* Ag4Y3Mg (space group P4/mmm), substitutional Sc on the Y site (Sc(Y)) (site 3 of 3), 1/12 substitution: r2SCAN+SOC D(E) averaged from about 0.4 eV below to about 0.4 eV above E_F 0.674 states/eV per atom
* Al2PtCo3Ir2 (space group Pmmm): DFT-r2SCAN D(E) averaged from about 0.4 eV below to about 0.4 eV above E_F 0.558 states/eV per atom, near-E_F spin polarization -43.12 %, maximum local spin moment 1.968 Bohr magnetons
* Sc10As3Se3 (space group P31m), neutral Sc-site vacancy (V(Sc)) (5-fold site), periodic cell with 48 atoms: SCAN+rVV10 D(E) averaged from about 0.4 eV below to about 0.4 eV above E_F 0.691 states/eV per atom
* Fe3Mn2Ge3 (space group R-3m): LDA (VWN) D(E) averaged from about 0.4 eV below to about 0.4 eV above E_F 0.809 states/eV per atom, near-E_F spin polarization 26.65 %, maximum local spin moment 2.343 Bohr magnetons
* Co4HfGe6 (space group I-42m): DFT-r2SCAN D(E) averaged from about 0.4 eV below to about 0.4 eV above E_F 0.483 states/eV per atom
* Ni3Pt4Co (space group C2/m), neutral Ni-on-Pt antisite (Ni(Pt)) (next to 6 Ni and 6 Pt), periodic cell with 24 atoms: HSEsol D(E) averaged from about 0.4 eV below to about 0.4 eV above E_F 0.300 states/eV per atom, near-E_F spin polarization -11.12 %, total spin moment m_s of the cell 18.38 Bohr magnetons, maximum local spin moment 2.229 Bohr magnetons
* MnPd2Pt2Zn3 (space group Pmmm): HISS D(E) averaged from about 0.4 eV below to about 0.4 eV above E_F 0.168 states/eV per atom, near-E_F spin polarization -3.89 %, maximum local spin moment 4.509 Bohr magnetons, mixing energy relative to MnPd4Zn3 and MnPt4Zn3 in the Pmmm structure 0.368 meV atom⁻¹
* Zr5ZnSn3 (space group P63/mcm), Ga substituting for Zn, 1 in 4: DFT-HSE06 D(E) averaged from about 0.4 eV below to about 0.4 eV above E_F 0.543 states/eV per atom